Calculated properties

formula & system & functional & remark & isotropic ¹¹⁵In HFCC [MHz] & ¹¹⁵In hyperfine coupling tensor principal component (smallest in magnitude) [MHz] & principal value of A(¹¹⁵In) with the second-largest magnitude [MHz] & largest-magnitude eigenvalue of the In-115 hyperfine matrix [MHz] \\
\hline
amorphous InGaZnO4 (cooled at 3 K/ps) & In atom (neighbours O at 2.05, 2.14, 2.15, 2.15 and 2.31 Å; nearest metal Zn at 2.97 Å; 2.11 Å from the defect) with the most spin in its sphere at an O vacancy holding one H (charge 0; as H on metal; the missing O was bonded to 3 In; nearest metals In at 2.1 Å, In at 2.1 Å, In at 2.2 Å, Zn at 2.9 Å and Ga at 3.5 Å) & HSE06 on r2SCAN geometries & not checked against measurements; a learned potential made the glass; it may ionize in a larger cell; this method's Ga and In couplings were 30 to 70% too small in two measured radicals; the isotropic part lacks core polarization; this form is never the stable one in HSE06 & 1239 & 1190 & 1192 & 1334 \\